crystal & system & method & remark & vertical charge transition level above the VBM of amorphous InGa$_{3}$Zn$_{2}$O$_{8}$ (charge 0 → -1) [eV] & energy gained by relaxing the defect in charge state -1 from the geometry of charge state 0 [eV] & ΔQ between the relaxed geometries of charge states 0 and -1 [amu^½ Å] \\
\hline
substitutional nitrogen (N_O) near the interface in an amorphous HfO$_{2}$-on-InGa$_{3}$Zn$_{2}$O$_{8}$ stack, both layers amorphous & 6.4 Å into the amorphous InGa3Zn2O8 from interface 1, at a site bonded to 2 Ga + 1 In & HSE & one site in one model; this method missed its lab check; includes rebonding & 2.96 & 1.21 & 14.8 \\